Simulation summary

- Ru2Al3 [I4/mmm], Ti migration by the vacancy mechanism, on Ru's site, paired with a vacancy of Ru: optB86b-vdW on r2SCAN geometries (remark: not checked against measurements; a structure wasn't relaxed in its final electronic state) solute-vacancy binding energy (positive if they attract) 0.02 eV
- VN [P-6m2], Bi migration by the vacancy mechanism, on N's site, paired with a vacancy of N: PBEsol on r2SCAN geometries (remark: not checked against measurements; a structure wasn't relaxed in its final electronic state) solute-vacancy binding energy (positive if they attract) 0.89 eV
- orthorhombic dimolybdenum carbide (Mo2C) [Pbcn], Mg diffusion by exchange with a vacancy, Mo-site substitution plus Mo vacancy, a < c < b cell convention: PBEsol on r2SCAN geometries (remark: not checked against measurements) solute-vacancy binding energy (positive if they attract) 0.25 eV
- cubic hafnium monocarbide (HfC) [Fm-3m], In diffusion by exchange with a vacancy, on the C sublattice, in a pair with one C vacancy: r²SCAN (remark: not checked against measurements) solute-vacancy binding energy (positive if they attract) 0.09 eV
- OsAl [Pm-3m], Si migration by the vacancy mechanism, on Al's site, paired with a vacancy of Al: RPBE on r2SCAN geometries (remark: not checked against measurements; in the lowest pair an atom of Os has filled the Al vacancy and left its own site empty) solute-vacancy binding energy (positive if they attract) 0.00 eV
- cubic rhodium aluminide (RhAl) [Pm-3m], Ir diffusion by exchange with a vacancy, on the Rh sublattice, in a pair with one Rh vacancy: RPBE on r2SCAN geometries (remark: not checked against measurements) solute-vacancy binding energy (positive if they attract) 0.09 eV
- orthorhombic titanium monosilicide (TiSi) [Pnma], Sc diffusion by exchange with a vacancy, replacing titanium, paired with a titanium vacancy, with b < c < a: optB86b-vdW on r2SCAN geometries (remark: not checked against measurements) solute-vacancy binding energy (positive if they attract) 0.01 eV
- Ni2Al3 [P-3m1], Co migration by the vacancy mechanism, on Ni's site, paired with a vacancy of Ni: r²SCAN (remark: not checked against measurements) solute-vacancy binding energy (positive if they attract) 0.04 eV
- NbC [Fm-3m], Y migration by the vacancy mechanism, on Nb's site, paired with a vacancy of Nb: RPBE on r2SCAN geometries (remark: not checked against measurements; the ideal crystal is unstable in this method) solute-vacancy binding energy (positive if they attract) -0.05 eV
- cubic trimolybdenum silicide (Mo3Si) [Pm-3n], Cu diffusion by exchange with a vacancy, on the Mo sublattice, in a pair with one Mo vacancy: r²SCAN (remark: not checked against measurements) solute-vacancy binding energy (positive if they attract) 0.54 eV
- hexagonal titanium silicocarbide (Ti3SiC2) [P63/mmc], Zn diffusion by exchange with a vacancy, on the Si sublattice, in a pair with one Si vacancy: optB86b-vdW on r2SCAN geometries (remark: not checked against measurements) solute-vacancy binding energy (positive if they attract) -0.03 eV
- cubic nickel monoaluminide (NiAl) [Pm-3m], K diffusion by exchange with a vacancy, on the Al sublattice, in a pair with one Al vacancy: PBEsol on r2SCAN geometries (remark: not checked against measurements; in the lowest pair an atom of Ni has filled the Al vacancy and left its own site empty) solute-vacancy binding energy (positive if they attract) 0.94 eV
- IrSi [Pnma], Rh migration by the vacancy mechanism, on Ir's site, paired with a vacancy of Ir, axes b < a < c: RPBE on r2SCAN geometries (remark: not checked against measurements) solute-vacancy binding energy (positive if they attract) 0.01 eV
- trigonal tantalum hemicarbide (Ta2C) [P-3m1], Ti diffusion by exchange with a vacancy, on the Ta sublattice, in a pair with one Ta vacancy: PBEsol on r2SCAN geometries (remark: not checked against measurements) solute-vacancy binding energy (positive if they attract) 0.16 eV
- AuAl2 [Fm-3m], W migration by the vacancy mechanism, on Al's site, paired with a vacancy of Al: RPBE on r2SCAN geometries (remark: not checked against measurements) solute-vacancy binding energy (positive if they attract) 1.04 eV
- hexagonal molybdenum monocarbide (MoC) [P-6m2], Ni diffusion by exchange with a vacancy, on the Mo sublattice, in a pair with one Mo vacancy: PBEsol on r2SCAN geometries (remark: not checked against measurements) solute-vacancy binding energy (positive if they attract) 0.36 eV